Formula & Symmetry & Case & observed & Method & Remark & Result \\
\hline
BaIr (11$\bar{2}$0) surface & No. 166 & 8.7 Å slab & - & DFT-PBEsol & doubtful & electronic DOS in a window of about ±0.2 eV centered on the Fermi energy 0.958 states/eV per atom \\
Cd5SSeTe3 & Cm & neutral S-on-Te antisite (site 1 of 3), 30-atom cell, from the pure elements & - & MACE-MPA-0+D3(BJ) (machine-learned potential) & - & E$_{form}$ -0.67 eV \\
SrPd$_{3}$Au$_{2}$ & No. 191 & neutral native Sr interstitial, 36-atom cell, μ$_{i}$ = μ$_{i}$(pure element) & - & DFT-r2SCAN & - & E$_{form}$ 0.05 eV \\
Sr$_{2}$PdO$_{4}$ & No. 55 & - & - & DFT-PBEsol & - & elastic-constant Debye temperature T$_{D}$ 397.5 K \\
CoPd & - & (10-10) film, about 9 Å thick ({211} on the underlying cubic axes), with Ir for the outermost Pd & - & DFT-HSE06 & - & calculated E$_{gap}$ 0.00 eV \\
Sb$_{4}$S$_{2}$SeTe$_{3}$ & No. 8 & two-dimensional crystal, number of layers: 1 & - & HSE06+D3(BJ) & doubtful & ionization potential (IP) 6.22 eV \\
antifluorite magnesium silicide & - & - & refractive index 3.65 & DFT-HSE06 & doubtful & refractive index at 193 nm 0.490 \\
bct Sn & I4/mmm & (001) surface, 6.7 Å film & Sn (β (white), I41/amd): work function 4.42 eV (photoelectric) & WC & - & vacuum work function 3.99 eV \\
Hf3Zn2 & P4/mmm & - & - & PET-MAD-S 1.6 (machine-learned potential) & - & average volume per atom 18.6 Å^3/atom \\
MgCd3Te4 & Pmm2 & Hg substituting for Cd (site 1 of 2), 1 in 12 & - & r²SCAN+rVV10 & doubtful: it includes the strain energy of another functional's geometry & substitutional energy 0.75 eV \\
VNCl4 & P-1 & Si substituting for N, 1 in 6 & - & LC-ωPBE & - & calculated largest eigenvalue gap in the neighborhood of the Fermi level 7.431 eV; calculated energy gap between occupied and unoccupied states 7.431 eV; M$_{tot}$ per cell 3 Bohr magnetons \\
CaPtP (11$\bar{2}$0) surface & No. 194 & 6.0 Å slab & - & r²SCAN+SOC & - & vacuum work function 3.91 eV \\
Mg2CdZnO4 & Cm & (010) surface, 5.0 Å film & - & DFT-HSE06 & - & nearest-neighbor distance averaged over all atoms 1.934 angstrom; film thickness t from the outermost nuclear positions 3.548 angstrom; shortest interatomic distance 1.871 angstrom \\
Pb2CdSSe2 & I4mm & neutral S vacancy, 30-atom cell & - & revPBE0 & - & calculated largest eigenvalue gap in the neighborhood of the Fermi level 1.754 eV; calculated energy gap between occupied and unoccupied states 1.754 eV \\
B-Nb2O5 & C2/c & Rh substituting for Nb, 1 in 8 & - & DFT-PBEsol & - & M$_{tot}$ per cell 2 Bohr magnetons; maximum spin magnetic moment on a single atom 0.735 Bohr magnetons \\
MoCoNi (11$\bar{2}$0) surface & No. 156 & 3.9 Å slab & - & DFT-PBEsol & - & electronic DOS in a window of about ±0.2 eV centered on the Fermi energy 1.438 states/eV per atom; near-E$_{F}$ spin polarization -29.99 %; maximum spin magnetic moment on a single atom 1.476 Bohr magnetons \\
BaRh$_{2}$In (11$\bar{2}$0) surface & No. 166 & 11.5 Å slab & - & DFT-HSE06 & - & electronic DOS in a window of about ±0.2 eV centered on the Fermi energy 0.379 states/eV per atom \\
TaNb2CrN2 & P4/nmm & Ni substituting for Cr, 1 in 8 & - & TM & - & electronic DOS in a window of about ±0.4 eV centered on the Fermi energy 0.586 states/eV per atom \\
ordered Cd$_{0.6}$Zn$_{0.4}$Te & No. 8 & - & - & bond-order (force field) & without LO-TO splitting & ω$_{max}$(Γ) 233 cm⁻¹ \\
Sr$_{4}$Mg$_{3}$Zn$_{2}$ (110) surface & No. 12 & 17.0 Å slab & - & SG4 & - & calculated E$_{gap}$ 0.00 eV \\
AgGeTaO$_{5}$ & No. 15 & Ag-site Na, on 1 of 4 sublattice sites & - & r²SCAN+rVV10 & doubtful: it includes the strain energy of another functional's geometry & substitutional energy -3.49 eV \\
LaIrAl & No. 62 & neutral Al antisite on the La site, 24-atom supercell & - & rev-vdW-DF2 & - & electronic DOS in a window of about ±0.4 eV centered on the Fermi energy 0.568 states/eV per atom \\
Mg$_{3}$IrCu$_{2}$ (10$\bar{1}$0) surface & No. 164 & 7.6 Å slab & - & DFT-r2SCAN & - & surface energy 1.43 J/m² \\
Ba$_{2}$AgSbO$_{6}$ & No. 87 & neutral missing Sb atom, 50-atom supercell & - & DFT-PBEsol & - & M$_{tot}$ per cell 3 Bohr magnetons; maximum spin magnetic moment on a single atom 0.375 Bohr magnetons \\
Sr$_{3}$Pt$_{4}$Ge$_{2}$ (110) surface & No. 12 & 7.9 Å slab & - & DFT-PBEsol & - & electronic DOS in a window of about ±0.2 eV centered on the Fermi energy 0.477 states/eV per atom \\
Ir3Cu4Al3 & P2/m & - & - & PET-OMat-S (machine-learned potential) & without LO-TO splitting & ω$_{max}$(Γ) 377 cm⁻¹ \\
Zr$_{2}$In & No. 194 & - & - & DFT-HSE06 & doubtful: it includes the strain energy of another functional's geometry & enthalpy of formation -0.32 eV atom⁻¹ \\
Co$_{3}$AuSn$_{2}$ (10$\bar{1}$0) surface & No. 164 & 3.7 Å slab & - & DFT-HSE06 & - & calculated E$_{gap}$ 0.00 eV \\
Ni2SnO4 & Fd-3m & - & - & TM & doubtful: the cell isn't fully relaxed & average volume per atom 11.1 Å^3/atom \\
Ca$_{2}$Al$_{2}$SiGeO$_{8}$F$_{2}$ & No. 5 & - & - & optB86b-vdW & - & effective mass of electrons 0.48 m_0 \\
Ti$_{7}$WC$_{6}$N$_{2}$ & No. 6 & Ti-site Mo (site 1 of 7), on 1 of 14 sublattice sites & - & DFT-r2SCAN & - & electronic DOS in a window of about ±0.4 eV centered on the Fermi energy 0.325 states/eV per atom \\
Hf$_{4}$SbAs$_{2}$P & No. 187 & Sb-site Ag, on 1 of 4 sublattice sites & - & r²SCAN+D3(BJ)+SOC & - & electronic DOS in a window of about ±0.4 eV centered on the Fermi energy 0.350 states/eV per atom \\